Within DFT (PBEsol), the (101) face of Ni2PdSc3 (P4/mmm) (film 12.0 angstroms in thickness) is found to have a work function Φ of 3.58 eV.
TiInK2Cl6 (R-3) was studied in DFT (LDA), where its near-Fermi-level density of states (DOS, window half-width ≈ 0.4 eV) equals 0.429 states/eV per atom, its spin polarization near the Fermi level equals 89.31 % and its highest spin magnetic moment among all atomic sites equals 0.835 μB.
Within hybrid DFT (HSE06), Cu4MgCa2 (I4/mcm) is found to have a near-Fermi-level density of states (DOS, window half-width ≈ 0.4 eV) of 0.380 states/eV per atom.
Within r2SCAN+rVV10+SOC, the (110) surface of HfZrRuRh (F-43m) (6.9 Å film) (remark: doubtful) is found to have a near-Fermi-level density of states (DOS, window half-width ≈ 0.2 eV) of 0.557 states/eV per atom.
A neutral iodine-site vacancy (V_I) in PbCa2I6 (P-31m) (27-site supercell) was studied in r2SCAN+D3(BJ), where its net μ_spin per cell equals 1 μB and its highest spin magnetic moment among all atomic sites equals 0.348 μB.
An antimony-on-nickel substitution (Sb_Ni) in H2NiC2N4 (Pnnm) (on 1 of 4 sublattice sites) was studied in hybrid DFT (HSE06) (remark: doubtful), where its calculated largest energy gap near the Fermi level equals 0.642 eV.
Hg2CdZn2Se2Te3 (Cm) was studied in hybrid DFT (HSE06), where its formation energy equals -0.51 eV atom⁻¹.
The (100) face of Al3GaLa (I4mm) (film 6.4 angstroms in thickness) was studied in DFT (r2SCAN), where its average nearest-neighbour interatomic distance equals 2.750 Å, its distance between the top and bottom atomic planes of the slab equals 4.562 Å and its shortest interatomic contact equals 2.552 Å.